Crystal	Space group	Functional	E_form [eV per atom]
Ta4OsBeSi2	I4/mcm	GGA-PBEsol	-0.47